Simulation summary

formula	space group	method	mass enhancement by the Gutzwiller approximation	electronic heat capacity coefficient γ by the Gutzwiller approximation, per formula unit [mJ/(mol K²)]	root-mean-square local moment along one axis by the Gutzwiller approximation, on the most magnetic site [μB]
CrRu4Ga2Al	I4mm	PBEsol+Gutzwiller	1.10	10.5	1.76